{"compound": "neutral Si–O bond hydrolysis in SiF₃–OSi(OH)₃ (SiO₂ cluster model) in water", "system": "associative reaction in pure water with 6 more waters included explicitly", "method": "r²SCAN-D4/SMD//B3LYP-D4", "remark": "this method missed its lab check", "ΔG of the reactant complex vs. separated reactants (25 °C) [kJ mol⁻¹]": -0.6, "ΔG_TS1 relative to the sum of the isolated reactants (Si–O bond making, T = 25 °C) [kJ mol⁻¹]": 7.2, "ΔG for forming the first intermediate, an adduct, from the separate reactants at 25 °C [kJ mol⁻¹]": -19.2, "free energy of intermediate 2 (an adduct) with respect to the isolated reactants at 25 °C [kJ mol⁻¹]": -22.2, "free energy of the third activated complex (H transfer) relative to the sum of the individual reactant free energies at 25 °C [kJ mol⁻¹]": 7.0, "ΔG(INT3, adduct) vs. separated reactants at 25 °C [kJ mol⁻¹]": 7.4}
{"compound": "combined attack of HF and H₃O⁺ on a SiH(GeH₃)₂-GeH₃ cluster representing SiGe with Si–Ge bond rupture in aqueous medium", "system": "adduct-free direct pathway, 1 M etchant as a preformed complex, 3 added explicit waters", "method": "ωB97M-V/C-PCM//B3LYP-D4", "remark": "this method missed its lab check", "ΔG of the reactant complex vs. separated reactants (25 °C) [kJ mol⁻¹]": 50.6, "ΔG(TS) vs. isolated reactants at 25 °C (Si–F formation, Si–Ge scission, 3 H transfers) [kJ mol⁻¹]": 167.8, "G_rel of the product complex (25 °C, reference: infinitely separated reactants) [kJ mol⁻¹]": -15.6}
{"compound": "the aqueous cleavage of the In-N bond of In(NH2)2(NH3)-NHIn(NH2)2(NH3) (a cluster model of InN) by F⁻", "system": "3 further explicit waters, etchant at 1 mol/L, a path on which the metal first binds the new group", "method": "ωB97M-V/C-PCM//B3LYP-D4", "remark": "this method missed its lab check; includes the metal's uptake of water; the metal may hold too few waters; forms with a further bridge, which can be much lower, were left out", "ΔG of the reactant complex vs. separated reactants (25 °C) [kJ mol⁻¹]": -94.6, "ΔG_TS1 relative to the sum of the isolated reactants (In–F bond making, T = 25 °C) [kJ mol⁻¹]": -47.5, "G(intermediate) − G(separated reactants) at 25 °C (bond intact, new non-aqua ligand on the metal) [kJ mol⁻¹]": -70.0, "Gibbs free energy of TS2 (In–N bond cleavage) relative to the separated reactants at 25 °C [kJ mol⁻¹]": -43.4, "G_rel of the product complex (25 °C, reference: infinitely separated reactants) [kJ mol⁻¹]": -65.3}
{"compound": "aqueous HF plus HCl cleavage of the Si-O bond at Si(OH)₂-O in the strained SiO₂ ring model Si(OH)₂O(SiH₂O)₂", "system": "3 additional explicit water molecules, 1 M preassociated etchant, associative pathway", "method": "ωB97M-V/C-PCM//B3LYP-D4", "remark": "this method missed its lab check", "ΔG of the reactant complex vs. separated reactants (25 °C) [kJ mol⁻¹]": 19.5, "Gibbs free energy of the first transition state (Si-F bond formation and H transfer) relative to the separated reactants at 25 °C [kJ mol⁻¹]": 63.3, "ΔG for forming the first intermediate, an adduct, from the separate reactants at 25 °C [kJ mol⁻¹]": 27.9, "free energy of intermediate 2 (an adduct) with respect to the isolated reactants at 25 °C [kJ mol⁻¹]": 52.2, "G_rel of the product complex (25 °C, reference: infinitely separated reactants) [kJ mol⁻¹]": -10.3}
{"compound": "the aqueous cleavage of the Si-N bond of Si(NHSiH3)F2-NHSiH3 (a cluster model of silicon nitride) by HF with HCl", "system": "3 further explicit waters, etchant at 1 mol/L, its parts already together, associative path", "method": "ωB97M-V/C-PCM//B3LYP-D4", "remark": "this method missed its lab check", "ΔG of the reactant complex vs. separated reactants (25 °C) [kJ mol⁻¹]": 34.0, "Gibbs free energy of the first transition state (Si-F bond formation and H transfer) relative to the separated reactants at 25 °C [kJ mol⁻¹]": 40.4, "ΔG for forming the first intermediate, an adduct, from the separate reactants at 25 °C [kJ mol⁻¹]": -11.5, "free energy of intermediate 2 (an adduct) with respect to the isolated reactants at 25 °C [kJ mol⁻¹]": -11.4, "Gibbs free energy of TS2 (2 H transfers) relative to the separated reactants at 25 °C [kJ mol⁻¹]": 0.5, "ΔG(INT3, adduct) vs. separated reactants at 25 °C [kJ mol⁻¹]": -21.9}
{"compound": "aqueous Ge–Ge hydrolysis of the germanium model cluster Ge(GeH₃)(OH)₂–GeH₃", "system": "etchant at 1 mol/L, no additional explicit waters, direct adduct-free path", "method": "PBE0-D3(BJ)/SMD//B3LYP-D4", "remark": "this method missed its lab check", "ΔG of the reactant complex vs. separated reactants (25 °C) [kJ mol⁻¹]": 7.5, "relative free energy of the transition state with respect to the separated reactants, Ge-O forms, Ge-Ge breaks and H transfers, 25 °C [kJ mol⁻¹]": 163.3, "G_rel of the product complex (25 °C, reference: infinitely separated reactants) [kJ mol⁻¹]": 11.7}
{"compound": "the aqueous cleavage of the Si-Ge bond of Si(OH)3-Ge(GeH3)3 (a cluster model of SiGe) by F⁻", "system": "3 further explicit waters, etchant at 1 mol/L, associative path", "method": "LC-ωPBE-D3(BJ)/SMD//B3LYP-D4", "remark": "this method missed its lab check", "ΔG of the reactant complex vs. separated reactants (25 °C) [kJ mol⁻¹]": 18.4, "ΔG_TS1 relative to the sum of the isolated reactants (Si–F bond making, T = 25 °C) [kJ mol⁻¹]": 47.2, "ΔG for forming the first intermediate, an adduct, from the separate reactants at 25 °C [kJ mol⁻¹]": 36.4, "Gibbs free energy of TS2 (Si–Ge bond cleavage) relative to the separated reactants at 25 °C [kJ mol⁻¹]": 45.6, "Gibbs free energy change at 25 °C from the separated reactants to the second intermediate, with the bond broken and a new group bonded to the central atom [kJ mol⁻¹]": 15.1, "free energy of the third activated complex (H transfer) relative to the sum of the individual reactant free energies at 25 °C [kJ mol⁻¹]": 34.0}
{"compound": "the aqueous cleavage of the Si-C bond of Si(OSiH3)2(OH)-CH3 (a cluster model of a low-k organosilicate) by two HF", "system": "3 further explicit waters, etchant at 1 mol/L, its parts already together, associative path", "method": "r²SCAN-D4/SMD//B3LYP-D4", "remark": "this method missed its lab check", "ΔG of the reactant complex vs. separated reactants (25 °C) [kJ mol⁻¹]": 24.3, "Gibbs free energy of the first transition state (Si-F bond formation and H transfer) relative to the separated reactants at 25 °C [kJ mol⁻¹]": 67.5, "Gibbs free energy of the intermediate (adduct) relative to the separated reactants at 25 °C [kJ mol⁻¹]": 54.5, "ΔG(TS2) vs. separated reactants (Si–C scission, 2 H transfers, 25 °C) [kJ mol⁻¹]": 155.1, "G_rel of the product complex (25 °C, reference: infinitely separated reactants) [kJ mol⁻¹]": -81.6}